Simulation summary

1. W3Pd2GeSi3 in Fmm2: DFT-PBE (remark: doubtful: the cell and its end members may not have kept one structure) mixing enthalpy with respect to I4mm WGeSi and I4mm WPdSi 126.1 meV atom⁻¹